La4LuScO9 [Cm, no. 8], N_{O} center (site 1 of 9), 1 in 18 | DFT-r2SCAN | substitution energy: 5.20 eV
BaCrS2 [P4/nmm, no. 129], La_{Ba} center, 1 in 8 | DFT-r2SCAN | substitution energy: 0.29 eV
B19 TiPd [Pmma, no. 51], Zr_{Ti} center, 1 in 16 | DFT-PBEsol | substitution energy: -0.03 eV
NiAu2 [I4/mmm, no. 139], Pt_{Au} center, 1 in 18 | N12 (remark: doubtful: it includes the strain energy of another functional's geometry) | substitution energy: 0.10 eV
PdCuAl2 [Fm-3m], Ni substituting for Pd, 1 in 8 | DFT-HSE06 | substitution energy: 0.71 eV
Ag2Zn3Al2 [C2/m, no. 12], Cd_{Al} center, 1 in 8 | r2SCAN+D4 | substitution energy: 0.09 eV
Li2ZnGeSe4 [Pc], Mg substituting for Li (site 1 of 2), 1 in 8 | PET-MAD-S 1.6+D3(BJ) (machine-learned potential) | substitution energy: 0.11 eV
Nb2CuAl3 [R-3m, no. 166], Pb_{Al} center, 1 in 12 | r2SCAN-L (remark: doubtful: it includes the strain energy of another functional's geometry) | substitution energy: 2.94 eV